Simulation summary

InTlCl₃ in R3, #146 by WC => electron effective mass 0.49 m₀
Zn₄Be₂S₂Te₃Se in C2, #5 by DFT (PBEsol) => electron effective mass 0.17 m₀
MgCd2ZnSe4 in Pm by TASK => electron effective mass 0.19 m₀
Al₃B₂P₃As₂ in R3m, #160 by DFT (PBEsol) => electron effective mass 0.35 m₀
In₂ScLuN₄ in Cmmm, #65 by r2SCAN meta-GGA => electron effective mass 0.10 m₀
SnAgBaNaTe₄ in I4̄, #82 by DFT (PBEsol) => electron effective mass 1.02 m₀
MgZnNa2F6 in Fm-3m by HSE06 hybrid DFT => electron effective mass 0.54 m₀
MgSbO₃ in R3̄, #148 by DFT (PBEsol) => electron effective mass 0.71 m₀
Ca2GeI6 in R-3m by rVV10 => electron effective mass 0.36 m₀
Ag2PbSe2O8 in R-3m by r2SCAN meta-GGA => electron effective mass 0.50 m₀
Ca₈BaP₆ in R3̄, #148 by r2SCAN meta-GGA => electron effective mass 0.78 m₀
ZrKSbO₅ in C2/c, #15 by r2SCAN meta-GGA => electron effective mass 0.52 m₀
BeAl2SiN4 in I-42m by DFT (PBEsol) => electron effective mass 0.37 m₀
Cd₆S₅Se in P3m1, #156 by mBJ => electron effective mass 0.23 m₀
Hg3AsClI2 in Pm by PBEsol+SOC (remark: doubtful: the gap is so narrow that the bands may be inverted) => electron effective mass 0.06 m₀
Al₄P₂AsSb in Pmm2, #25 by DFT (PBEsol) => electron effective mass 0.27 m₀